First-principles data

| compound | space group | case | method | remark | result |
|---|---|---|---|---|---|
| orthorhombic Al3Ca2Ga5 | C222 | - | GGA-PBEsol | - | volume 19.5 Å³ per atom |
| trigonal CuPd2Pt3 | P-3m1 | (10-10) surface, slab thickness = 4.7 Å | r²SCAN | - | surface energy 1.85 J/m² |
| NbVRu2 | P4/mmm | neutral Ru-on-V antisite, 32-atom cell, from the pure elements | GGA-PBEsol | - | formation energy 1.89 eV |
| molybdenum ditelluride | - | vanadium substitutional on Mo in a sheet, site fraction 1/12 | GGA-PBEsol | doubtful | substitution energy 0.16 eV |